hydroxylated anatase TiO2(001), with 4.7 terminal OH per nm², adsorbed product of the step O-H* + Ti(OMe)4 → O-Ti(OMe)3* + MeOH, coverage 0.78 per nm²; r2SCAN on r2SCAN+rVV10 geometries (remark: the real surface's full reconstruction is left out; the product may have lower forms); vacuum level (VL) shift due to the adsorbate, referenced to the adsorbate-free surface -1.07 eV
amorphous Al2O3 on an amorphous InGa3Zn2O8 substrate, O atom (bonded to 3 Al at 1.75 to 1.96 Å; 2.3 Å from the defect's centre; 5.4 Å into the amorphous Al2O3 from the other interface) at an O vacancy (charge +2; 5.2 Å into the amorphous Al2O3 from the interface) in a stack; HSE06 ΔSCF (remark: atoms' shifts narrowly missed their lab check; one small model of the interface); O 1s chemical shift from the average binding energy in the bulk-like region of the amorphous Al2O3 in the absence of the defect 0.92 eV
a-InGaZnO (In:Ga:Zn = 1:3:6), Zn atom (bonded to 4 O; 2.75 Å from the defect) at an O vacancy (charge 0; the missing O was bonded to 1 In, 1 Ga and 2 Zn; nearest metals Zn at 1.6 Å, Zn at 1.7 Å, In at 2.2 Å, Ga at 2.4 Å and Zn at 2.8 Å); r2SCAN (remark: not checked against measurements; a learned potential made the glass; with the core hole its sign may differ); Zn 1s binding energy shift without final-state effects, relative to the Zn average in the defect-free film 0.40 eV; initial-state Zn 1s core-level binding energy shift relative to the same atom in the defect-free structure 0.08 eV
interstitial H near the interface of amorphous La2O3 on amorphous SiO2, 1.6 Å into the amorphous La2O3 from interface 1, bonded to 1 La + 1 O at charge +1, bonded to 3 La at charge -1; TASK (remark: one site in one model; not converged with the cell's size; its depth differs with its charge; the same calculation in HSE06 missed its lab check); thermodynamic transition level ε(+1/-1) relative to the valence band maximum of amorphous La2O3 2.81 eV
wurtzite GaN, Mn-for-Ga substitution complexed with a B-for-Ga substitution, charge +2, spin 1, about Cs symmetry, nucleus: Ga with 4 N at 1.93 to 2.01 Å, 3.18 Å from the atom with the most spin, mean of 2 alike; HSE06; CQ(⁶⁹Ga) 19.9 MHz; EFG asymmetry (Vxx − Vyy)/Vzz 0.27; local spin population from Voronoi analysis 0.009 electrons; integrated s spin density inside the atomic PAW sphere 0.003 electrons; site-projected net spin of p character (PAW sphere) 0.007 electrons
rutile GeO2 (P42/mnm) with F on 1.04% of the O sites (7.5×10²⁰ cm⁻³), periodic array of neutral dopants, at the undoped r2SCAN lattice, no spin-orbit coupling; TASK on r2SCAN geometries (remark: not checked against measurements); height of the Fermi level above the conduction band bottom 0.825 eV
bixbyite In2O3 (space group Ia-3), Mn on In's site, on the In site with 6 O neighbours at a mean 2.19 Å, net spin 3 μB at charge +1 and 4 μB at charge 0, in a metastable form at charge +1; DD-r2SCAN (remark: such values missed their lab check); vertical PL energy, conduction band electron captured by the defect at q = +1 0.25 eV; E_abs for electron photoemission to the conduction band from q = 0 (vertical) 2.90 eV
BAs (F-43m) with S on 3.12% of the As sites (1.1×10²¹ cm⁻³), periodic array of neutral dopants, at the undoped r2SCAN lattice, no spin-orbit coupling; r2SCAN (remark: not checked against measurements); height of the Fermi level above the conduction band bottom 0.281 eV
4H-SiC, C-on-Si antisite complexed with a C-on-Si antisite, lowest-energy configuration for each charge state; r2SCAN (remark: the pair may not be bound; not checked against measurements); relaxation volume ΔV_rel of the 0 charge state -19.2 Å^3; slope of the defect formation energy versus biaxial strain in the (001) plane (tensile positive) for charge state 0 501 meV/%; lowest slope of formation energy vs. tensile strain among defect orientations, uniaxial stress along [100], charge 0 196 meV/%; strain derivative of the defect formation energy for uniaxial stress along [100] (tensile strain positive), charge state 0, maximum over defect orientations 210 meV/%
hexagonal Ti2AlC (titanium aluminum carbide) (space group P6_3/mmc), MAX phase, shear on the (0001) plane in the [1-100] direction, all other stress components relaxed; r2SCAN (remark: this method missed its lab check); ideal shear strength (first maximum of the true stress) 9.87 GPa; ratio of ideal shear strength to shear modulus 0.083
β-Ga2O3 (C2/m) with Bi on 4.17% of the Ga sites (1.6×10²¹ cm⁻³), periodic array of neutral dopants, site beside 6 O, at the undoped r2SCAN lattice, site symmetry m, no spin-orbit coupling; HSE06 on r2SCAN geometries (remark: not checked against measurements; the conduction band edge is ill-defined); shift with doping of the lowest-lying state of the split conduction band minimum (CBM) -2.725 eV; spectral weight (split conduction band edge, lowest level) 21 %; shift of the second-lowest split CBM level upon doping 0.381 eV; spectral weight of the second-lowest sublevel of the split CBM 77 %
Si–Ge oxidation by ClO⁻(aq) in SiGe modeled as the Si(OH)3-GeH3 cluster, microsolvated by 3 additional waters, 1 mol/L etchant, concerted oxidation; ωB97M-V/C-PCM//B3LYP-D4 (remark: this method missed its lab check; the change with temperature is unreliable; only the oxidant's O transfer was searched, and its Cl transfer may be much faster; ωB97M-V's barriers for Ge and SiGe are far above those from measured etch rates); log10(k_Eyring/s⁻¹) per bond at 80 °C with 1 mol/L etchant 5.6